Simulation summary

1. Pb2ZrTiO6 (I4mm, tetragonal): PBEsol+U calculated min. direct gap 2.792 eV
2. In2Ga5N7 (I-4m2, tetragonal), +0.8% isotropic strain within the (001) plane: GGA-PBEsol calculated VBM–CBM gap 0.73 eV